Y2Rh2Zn(100) surface (C2/c), 14.3 Å thick film by HSE06 -> density of states within about 0.2 eV of the Fermi energy 0.422 states/eV per atom
UOs2 (P6_3/mmc) by HSE06 -> density of states within about 0.4 eV of the Fermi energy 0.777 states/eV per atom
PtAu (P4/nmm) by LDA -> density of states within about 0.4 eV of the Fermi energy 0.883 states/eV per atom
In5N2PAs2 (Cm), neutral As vacancy defect (VAs) (site 1 of 2), 30-atom host supercell by PBEsol -> density of states within about 0.4 eV of the Fermi energy 0.175 states/eV per atom
PoBiBr (P3m1), 2D sheet, 1-layer-thick film by MS0 -> direction-averaged hole mass mh (harmonic mean) 0.408 m0
D03 Cu3Al by WC -> density of states within about 0.4 eV of the Fermi energy 0.274 states/eV per atom
Ca2InBiN (P4/mmm), neutral antisite Ca on the In sublattice (CaIn), 30 atoms per supercell, pure elements as reference by PBEsol -> formation energy -1.99 eV
Sc4Ir7Ge6 (Im-3m), Sc-site La (LaSc), 1 in every 8 substituted by PBEsol -> density of states within about 0.4 eV of the Fermi energy 0.404 states/eV per atom
Bi3GaO6 (P21/c) by TASK -> calculated direct gap Eg,dir 3.164 eV
Ba2MgAu6Si (R-3m) by HSEsol (remark: doubtful) -> density of states within about 0.2 eV of the Fermi energy 0.324 states/eV per atom
Mg3Y3PtSi2(10-10) surface (P-62m), 18.6 Å thick film by r²SCAN -> vacuum work function 2.89 eV
FrRbK2BrCl3 (Pm) by r²SCAN -> ρ_calc 3.205 g/cm3, average distance from each atom to its closest neighbor 3.235 Å, a-axis length 8.166 Å, lattice constant b 4.677 Å, lattice parameter c 8.244 Å, β (conventional cell) 109.5 deg
VP2O7 (P2_1), vanadium-site Nb (Nb_V), 1 in every 4 substituted by AM05 -> net magnetic moment of the simulation cell (spin only) 4 Bohr magnetons, maximum local spin moment 1.328 Bohr magnetons
Sr2P(110) surface (Fd-3m), 11.0 Å thick film by r²SCAN -> calculated VBM–CBM gap 0.00 eV
Sr2CaIn2As4 (P-1), neutral In-on-As antisite (next to 1 Ca, 3 In and 3 Sr), 36-atom cell by DD-RSH-CAM+SOC -> calculated largest energy gap near the Fermi level 0.422 eV, calculated HOMO-LUMO gap 0.422 eV
Ca4PtAu, (101) surface slab, slab thickness ca. 12 Å, Miller indices {111} in the underlying cubic lattice, Mg substitution at the outermost Ca positions by HSEsol+SOC -> calculated VBM–CBM gap 0.00 eV
SrNiSi2 (R3m) by PBEsol -> density of states within about 0.2 eV of the Fermi energy 0.387 states/eV per atom, ⟨vF⟩ 4.269 10⁵ m/s, Hill shear modulus 44.30 GPa, E_VRH 113.2 GPa, elastic modulus C11 175.2 GPa, elastic modulus C12 79.96 GPa
BaCoRhGe2 (I-4m2) by PET-OMat-S (machine-learned potential) -> volume 21.2 Å^3/atom
Sc2Rh6B(111) surface (Fm-3m), 4.6 Å thick film by PBEsol -> density of states within about 0.2 eV of the Fermi energy 1.059 states/eV per atom
Ni15AgB8 (Imm2) by SCAN+rVV10 -> density of states within about 0.4 eV of the Fermi energy 0.582 states/eV per atom
SrCaMgPAs (Cmc2_1), neutral antisite Sr on the Ca sublattice (SrCa), 60 atoms per supercell, pure elements as reference by HSE06 (remark: doubtful: it includes the strain energy of another functional's geometry) -> formation energy 0.20 eV
TiV2C2 (R-3m) by PBEsol (remark: without LO-TO splitting) -> highest Γ-point phonon frequency 678 cm⁻¹
K2AlH5 (P4/mmm), Al-site Si (SiAl), 1 in every 4 substituted by r²SCAN -> a-axis length 5.850 Å, lattice parameter c 3.638 Å, average bond length at the dopant site (6 nearest neighbors) 1.627 Å, ΔV/V (per-atom volumes) 1.056 %
Cr2Al3 (P4132), (110) surface, 9.1 Å film by r²SCAN -> average distance from each atom to its closest neighbor 2.393 Å, vertical distance between the film's topmost and bottommost nuclei 8.254 Å, minimum distance between any two atoms 1.754 Å